a-HfO2 with a surface OH coverage of 6.7 per nm², reaction O-H* + Ru(EtCp)2 → O-Ru(EtCp)* + EtCpH (Ru(EtCp)2 = bis(ethylcyclopentadienyl)ruthenium) at a full inhibitor layer of acetylacetone (enol) (bound by Hacac + OH* → C5H7O2* + H2O; 3.3 per nm²), 1.19 nm² surface unit cell by rev-vdW-DF2//r2SCAN+rVV10 (remark: not checked against measurements; a higher saddle may lie on the way; a surface atom is drawn up, over an unknown barrier; an unconfirmed saddle; crowded by its periodic images; one patch of a glass that a learned potential made) → activation barrier (from the adsorbed state) 4.19 eV
H-covered 4H-SiC(0001) with one adatom bound to each topmost Si, etch step (*C)3SiH + CF3(g) → (*C)3Si• + CHF3(g) (CF3• taking H), 0.98 nm² supercell by r2SCAN+rVV10 (remark: this method missed its lab check on barriers; on the hexagonally stacked one of this polytype's two terraces; semilocal DFT tends to lower or remove radicals' barriers) → activation barrier (from the adsorbed state) 0.13 eV, transition-state energy (relative to the separated reactants) -0.04 eV, reverse barrier (from the adsorbed products) 0.80 eV, overall barrier (largest rise from any state to a later one, desorption included) 0.15 eV